Computed values

Mg2LuBiO6 in R3 by MACE-MPA-0 (machine-learned potential) → formation energy -2.46 eV per atom
ZrSeTe in C2/m, ε_[010] = +1.6%, uniaxial by SOGGA → density of states within about 0.2 eV of the Fermi level 0.140 states/eV per atom
HfSi4C4Sn in Cm, under biaxial strain of +3% in the (001) plane by GGA-PBEsol → volume 14.0 Å³ per atom
p-chloranil (C6Cl4O2) by DD-PBE0 → computed band gap 3.69 eV
GeBi4S7 in Cm by r2SCANh → computed smallest direct gap 1.415 eV
Pb2CdSnTe4 in Imma, ordered Imma structure with 46% unlike-atom pairs by r²SCAN → energy relative to the Cmmm order -13.90 meV/atom
Ag2MgGeS4 in I-42m by PET-MAD-S 1.6 (machine-learned potential) → lowest optical phonon at the zone centre (negative if imaginary) -56.00 cm⁻¹
calcium fluoride in Fm-3m by r²SCAN → hole mass (harmonic mean over directions) 2.001 m_e
TlInSe in C2/m by PET-MAD-S 1.6 (machine-learned potential) → volume 30.0 Å³ per atom
Na2MgBr2Cl2 in I4/mmm by GGA-PBEsol → hole mass (harmonic mean over directions) 1.370 m_e
Ti6CdSn in Pmm2 by PET-OMAD-S (machine-learned potential) → lowest optical phonon at the zone centre (negative if imaginary) 79.78 cm⁻¹
Ga4AlInN6 in Cmmm, ε_[001] = +1.6%, uniaxial by HSE → lattice constant a 4.272 Å, lattice constant b 12.66 Å, lattice constant c 4.354 Å, density 7.116 g/cm³, mean distance to the nearest neighbour 2.063 Å, shortest distance from Ga to its first shell of neighbours 1.989 Å